First-principles data

ordered CdTe0.375Se0.625 (space group Cm) by GW (G0W0@r²SCAN) (remark: doubtful) => theoretical smallest direct gap 1.246 eV
CS2 (carbon disulfide) (space group Pbcn), at p = 6 GPa by r²SCAN+D4 => volume 18.8 Å³ per atom
ordered Sr0.5Ca0.5O (space group P-3m1), P-3m1 ordering, 12% unlike pairs by HSE06 => energy relative to the P-3m1 order with 25% unlike pairs 0.510 meV/atom
PdCd (space group Pm-3m) by rev-vdW-DF2 => theoretical band gap 0.00 eV